Relaxed structures from a DFT study of a free-standing (001) film of 6 cation layers cut from tetragonal (P42/nmc) Hf0.5Zr0.5O2; indexed on a 3.6 × 3.6 × 5.2 Å cell, Hf and Zr in alternate planes, with 2 × (O added as a peroxide) on each face per 26 Å² cell

They can include metastable forms, forms that only their symmetry keeps from distorting, and reference structures, such as a clean host or a free molecule. Many lattices were held, and may come from another functional. Learned potentials proposed many of the starting structures, and made any amorphous part.

A film (6 Hf, 28 O and 6 Zr atoms), relaxed in r2SCAN+rVV10:
40
Lattice="5.0628 0 0 0 5.0632 0 0 0 30.9" pbc="T T F"
O 3.179 4.263 6.99
O 1.623 1.772 7.72
O 0.588 0.701 7.86
O 3.984 3.65 8.029
Zr 2.502 0.058 8.69
Hf 0.123 2.413 9.077
O 1.657 3.621 9.688
O 3.798 1.083 9.979
O 1.263 1.211 10.417
O 4.294 3.505 10.733
Zr 2.572 2.5 11.379
Hf 0.022 0.075 11.649
O 1.768 4.148 12.249
O 3.839 1.433 12.68
O 1.288 1.449 12.995
O 4.313 4.1 13.375
Zr 2.543 0.083 13.995
Hf 0.012 2.457 14.299
O 1.774 3.476 14.861
O 3.826 1.104 15.33
O 1.276 1.105 15.614
O 4.31 3.504 16.018
Zr 2.538 2.475 16.625
Hf 5.053 0.101 16.927
O 1.743 4.126 17.505
O 3.808 1.45 17.945
O 1.255 1.429 18.271
O 4.267 4.115 18.626
Zr 2.516 0.045 19.278
Hf 5.033 2.475 19.543
O 1.665 3.495 20.165
O 3.732 1.212 20.523
O 1.176 1.1 20.971
O 4.103 3.641 21.185
Zr 2.565 2.444 21.876
Hf 4.931 0.085 22.185
O 1.351 3.715 22.882
O 3.08 0.723 23.08
O 4.12 1.794 23.183
O 0.571 4.386 23.91
